| Formula | Symmetry | Method | Density of states within about 0.4 eV of the Fermi level [states/eV per atom] | Spin polarisation near the Fermi level [%] | Shear modulus (Hill average) [GPa] | Young's modulus (Hill average) [GPa] | Elastic constant C11 [GPa] | Elastic constant C12 [GPa] |
|---|---|---|---|---|---|---|---|---|
| tetragonal B₂FeMnSc | I4̄m2 | PBEsol | 0.638 | 26.97 | 72.61 | 195.9 | 270.9 | 264.3 |